Computed values

When the point defect O$_{i}$ in CaLaSiI$_{3}$ (P-3m1) is calculated with DFT-r2SCAN, the binding energy (BE) of one additional O atom is 4.37 eV, the change in cell volume induced by one extra oxygen atom is 13.7 Å^3 and the change in the cell's net magnetic moment due to a single oxygen interstitial is 0.00 μB.